First-principles data

Sr2PtAl (R3m) (uniaxial [11-20] strain of +2%) was studied in BEEF-vdW (remark: doubtful), where its energy relative to the unstrained cell equals 1.198 meV/atom.
Within GGA-PBEsol, CaAg2GeS4 (I222) (uniaxial [100] strain of +1.5%) is found to have an energy relative to the unstrained cell of 0.806 meV/atom and a uniaxial stress, positive in tension of 0.814 GPa.
Within Stillinger-Weber (force field), Cd3ZnS3Te (P3m1) (-3% biaxial strain in the (0001) plane) is found to have an energy relative to the unstrained cell of 22.23 meV/atom and a mean in-plane stress, positive in tension of -4.955 GPa.
Within PET-OMat-S+D3(BJ) (machine-learned potential), 3R-copper(I) gallium oxide (+1% (10-10) biaxial strain) is found to have an energy relative to the unstrained cell of 2.536 meV/atom and a mean in-plane stress, positive in tension of 3.596 GPa.
Within GFN1-xTB (tight binding), InB4NAs4 (R3m) (+2.4% (10-10) biaxial strain) is found to have an energy relative to the unstrained cell of 14.26 meV/atom and a mean in-plane stress, positive in tension of 6.693 GPa.
Within rVV10, Hf2TaSe3Te3 (P3m1) (-4.5% biaxial strain in the (0001) plane, other dimensions held) is found to have an energy relative to the unstrained cell of 42.90 meV/atom and a mean in-plane stress, positive in tension of -6.026 GPa.
rhombohedral Bi2Se3 (R-3m) (-1.5% uniaxial strain along [0001]) was studied in PET-OMAD-S+D3(BJ) (machine-learned potential), where its energy relative to the unstrained cell equals 0.711 meV/atom and its uniaxial stress, positive in tension equals -0.573 GPa.
Within PET-OMat-S (machine-learned potential), zinc-blende beryllium selenide (F-43m) (+0.8% (110) biaxial strain) is found to have an energy relative to the unstrained cell of 1.198 meV/atom and a mean in-plane stress, positive in tension of 1.355 GPa.
ordered Cd0.25Zn0.75S (Amm2) (+0.8% (001) biaxial strain) was studied in PET-MAD-S 1.6 (machine-learned potential), where its energy relative to the unstrained cell equals 0.623 meV/atom and its mean in-plane stress, positive in tension equals 0.591 GPa.
tantalum(V) oxide (Pmmn) (uniaxial [010] strain of -1.5%) was studied in r2SCAN meta-GGA, where its energy relative to the unstrained cell equals 2.491 meV/atom and its uniaxial stress, positive in tension equals -3.846 GPa.
ordered AlP0.5As0.25Sb0.25 (Amm2) (-0.75% (001) biaxial strain) was studied in GFN1-xTB (tight binding), where its energy relative to the unstrained cell equals 0.734 meV/atom and its mean in-plane stress, positive in tension equals -0.698 GPa.
Within MEAM (force field), L12 TiCo3 (Pm-3m) (-2.4% (110) biaxial strain) is found to have an energy relative to the unstrained cell of 15.35 meV/atom and a mean in-plane stress, positive in tension of -8.917 GPa.
ordered Zn0.4Cd0.6S0.2Se0.8 (Imm2) (-0.75% (001) biaxial strain) was studied in r2SCAN meta-GGA, where its energy relative to the unstrained cell equals 0.512 meV/atom and its mean in-plane stress, positive in tension equals -0.432 GPa.
Within PET-MAD-S 1.6 (machine-learned potential), Ca4AsSeSCl (I-4m2) (uniaxial [100] strain of -1%) is found to have an energy relative to the unstrained cell of 0.830 meV/atom and a uniaxial stress, positive in tension of -1.097 GPa.
Within GGA-PBEsol, AgSn2 (Fm-3m) (+1.6% (111) biaxial strain) (remark: doubtful) is found to have an energy relative to the unstrained cell of 0.515 meV/atom.
VGaF6 (R-3) (+1.5% (0001) biaxial strain) was studied in SevenNet-l3i5 (machine-learned potential), where its energy relative to the unstrained cell equals 0.755 meV/atom and its mean in-plane stress, positive in tension equals 0.618 GPa.
Within Tersoff (force field), hexagonal-diamond Ge (P63/mmc) (+1.2% biaxial strain in the (11-20) plane) is found to have an energy relative to the unstrained cell of 3.485 meV/atom and a mean in-plane stress, positive in tension of 2.012 GPa.
B4 zinc monoxide (uniaxial [1-100] strain of +0.5%) was studied in optB88-vdW, where its energy relative to the unstrained cell equals 0.113 meV/atom and its uniaxial stress, positive in tension equals 0.569 GPa.
Within GGA-PBEsol, MgAg2SiSe4 (I-42m) (uniaxial [001] strain of +3%) is found to have an energy relative to the unstrained cell of 2.052 meV/atom and a uniaxial stress, positive in tension of 0.928 GPa.
half-Heusler lithium zinc arsenide (uniaxial [110] strain of -1%) was studied in GGA-PBEsol, where its energy relative to the unstrained cell equals 0.743 meV/atom and its uniaxial stress, positive in tension equals -1.113 GPa.
Sn7Se2Te5 (C2/m) (applied [100]–[010] shear of +4.5%) was studied in GGA-PBEsol, where its energy relative to the unstrained cell equals 10.52 meV/atom and its shear stress equals 2.528 GPa.
R-Nb2O5 (C2/m) (+2% uniaxial strain along [010]) was studied in MACE-MPA-0+D3(BJ) (machine-learned potential), where its energy relative to the unstrained cell equals 3.136 meV/atom and its uniaxial stress, positive in tension equals 3.443 GPa.
ordered Cd0.5Zn0.5S0.75Te0.25 (R3m) (-3% (0001) biaxial strain) was studied in SG4, where its energy relative to the unstrained cell equals 14.40 meV/atom and its mean in-plane stress, positive in tension equals -3.188 GPa.
Within r2SCAN meta-GGA, LaCu4In (F-43m) (-1% (001) biaxial strain) is found to have an energy relative to the unstrained cell of 1.410 meV/atom and a mean in-plane stress, positive in tension of -1.380 GPa.
Within SevenNet-0+D3(BJ) (machine-learned potential), Be2Zn3Se4Te (R3m) (-3% (11-20) biaxial strain, out-of-plane dimension fixed) is found to have an energy relative to the unstrained cell of 19.08 meV/atom and a mean in-plane stress, positive in tension of -5.013 GPa.
SO3 (P21/c) (+2.25% biaxial strain in the (001) plane) was studied in SevenNet-l3i5+D3(BJ) (machine-learned potential), where its energy relative to the unstrained cell equals 1.552 meV/atom and its mean in-plane stress, positive in tension equals 0.774 GPa.
BaSn2O3 (C2/c) (applied [001]–[010] shear of +0.75%) was studied in vdW-DF2, where its energy relative to the unstrained cell equals 0.067 meV/atom and its shear stress equals 0.120 GPa.
Within PET-OMat-S (machine-learned potential), tripotassium phosphide (P63/mmc) (+3.6% (0001) biaxial strain, out-of-plane dimension fixed) is found to have an energy relative to the unstrained cell of 9.468 meV/atom and a mean in-plane stress, positive in tension of 1.060 GPa.
Mg2CdZn3Te6 (P3m1) (+1.6% (0001) biaxial strain) was studied in PET-OMat-S (machine-learned potential), where its energy relative to the unstrained cell equals 3.672 meV/atom and its mean in-plane stress, positive in tension equals 1.122 GPa.
Within r2SCAN meta-GGA, ZnHfO3 (R3c) (uniaxial [1-100] strain of +0.75%) is found to have an energy relative to the unstrained cell of 0.456 meV/atom and a uniaxial stress, positive in tension of 1.687 GPa.
GaAl3N4 (P3m1) (+1.2% uniaxial strain along [0001]) was studied in r2SCAN meta-GGA, where its energy relative to the unstrained cell equals 1.711 meV/atom and its uniaxial stress, positive in tension equals 4.326 GPa.
Within PET-OMat-S (machine-learned potential), LaTeO3F (P-1) (+0.5% uniaxial strain along [100]) is found to have an energy relative to the unstrained cell of 0.128 meV/atom and a uniaxial stress, positive in tension of 0.430 GPa.